Calculated properties

Compound  Symmetry  Case  Functional  Remark  Result
ordered Sc$_2$Se$_{1.5}$S$_{0.5}$Te  C2  -  DFT-LDA  doubtful: the gap is so narrow that the bands may be inverted  electron effective mass m* 0.39 m0
Ir$_3$Ge  I4/mcm  -  PET-MAD-S 1.6 (machine-learned potential)  -  V/N 14.2 A^3/atom
CuSbS$_4$  C2/c  -  rVV10  -  electron effective mass m* 0.59 m0
InKC$_2$O$_6$  R$\bar{3}$  -  r2SCAN meta-GGA  -  lowest zone-center optical phonon frequency (negative if imaginary) 106.5 cm^-1; mean high-frequency relative permittivity 2.611; n$_{avg}$ (long-wavelength limit, mean over directions) 1.616; birefringence n$_∥$ − n$_⊥$ relative to the optic axis -0.221
BaCu2  Fd-3m  on the lattice of BaPd2  HSE06 hybrid DFT  -  calculated band gap E$_g$ 0.00 eV
InCuPdHf  F$\bar{4}$3m  +4.5% biaxial (110) strain at constant perpendicular cell length  HSE06 hybrid DFT  without LO-TO splitting  highest phonon wavenumber at q = 0 (without LO–TO splitting) 141 cm^-1
Al5N2As3  Imm2  -  r2SCAN meta-GGA  -  length of lattice vector a 3.625 Å; b-axis lattice constant 18.25 Å; c lattice constant 5.090 Å; crystallographic density D$_x$ 3.823 g/cm³; average nearest-neighbor distance 2.084 Å
GaCuMg$_2$Se$_4$  I$\bar{4}$2m  uniaxial strain ∥ [110]: +0.8%  r2SCAN meta-GGA  -  low-frequency dielectric constant 8.6